Calculated properties

With DFT-r2SCAN, we obtain for interstitial C solute at the asymmetric grain boundary in MnP-type NiSi with boundary planes (2 -3 5) and (-1 0 -1) and misorientation angle 104° (site ranked 76 of 147 from the most stable by a learned potential, 0.79 solute atoms per nm²) (remark: not checked against measurements; may depend on the cell's size) an energy change on segregation from the most stable site in bulk NiSi (negative for binding) of -0.17 eV.